{"compound": "InSb₂S₄Cl", "space_group": "No. 12", "system": "Sb on the In site", "method": "r²SCAN+rVV10 with HSE06 band edges", "remark": "further charges may be stable", "transition level above valence band (+2/0) [eV]": 0.59, "transition level below conduction band (+2/0) [eV]": 1.61}
{"compound": "ZnInF₃ (021) surface", "space_group": "No. 63", "system": "terminated by F over Zn, from the bulk band edges", "method": "hybrid DFT (HSE06)", "electron affinity [eV]": 5.10}
{"compound": "Zr₂GaTe", "space_group": "No. 63", "method": "r²SCAN+rVV10", "volume [Å³ per atom]": 22.1}
{"compound": "CuSCN", "space_group": "P63mc", "system": "Cl on S's site, in equilibrium with the phases into which the crystal would decompose", "method": "r²SCAN with HSE06 band edges", "formation energy with Fermi level at valence band top (charge +1) [eV]": 1.96, "formation energy with Fermi level at valence band top (charge 0) [eV]": 1.09, "formation energy with Fermi level at valence band top (charge -1) [eV]": 2.15}